orthorhombic nickel monosilicide (NiSi) (space group Pnma), random distribution of Pt on the Ni sublattice, Ni-site fraction 12%, overall site fraction 6.2/100 | DFT-PBEsol | smallest nearest-neighbour separation between platinum atoms: 2.75 angstrom | smallest separation between any platinum atom and its nearest nickel neighbour: 2.64 angstrom | smallest separation between any platinum atom and its nearest silicon neighbour: 2.32 angstrom | smallest nearest-neighbour separation between nickel atoms: 2.61 angstrom | smallest separation between any nickel atom and its nearest silicon neighbour: 2.23 angstrom | smallest nearest-neighbour separation between silicon atoms: 2.54 angstrom
PtAl (space group P213), randomly placed Pt vacancies, 6.2 per 100 lattice sites, or 12% of the Pt sites | DFT-PBEsol | smallest nearest-neighbour separation between platinum atoms: 2.91 angstrom | smallest separation between any platinum atom and its nearest aluminum neighbour: 2.47 angstrom | smallest nearest-neighbour separation between aluminum atoms: 2.75 angstrom